Computed values

We ran HSE06 on near-interface N_O in an a-Al2O3/a-InGa3Zn2O8 stack (1.2 Å into the amorphous Al2O3 from interface 1, at a site bonded to 2 Al + 1 Ga, Fermi level at the VBM of amorphous InGa3Zn2O8, against N2 molecules and O2 molecules) (remark: one site in one model; includes a wider rearrangement of the stack; not converged with the cell's size; an unsure charge correction; not checked against measurements) and found that its E_f (q = +4) is -1.47 eV. We ran optB88-vdW//rev-vdW-DF2 on Ir(C2H4)2Cp adsorbed on Ir(111) precovered with 5.6 NH per nm² (slab cell with a surface area of 1.61 nm²) (remark: the same calculation in rev-vdW-DF2 missed its lab check on clean surfaces; the search may have missed a lower arrangement of the layer) and found that its formation energy (against Ir(C2H4)2Cp(g)) is -1.09 eV.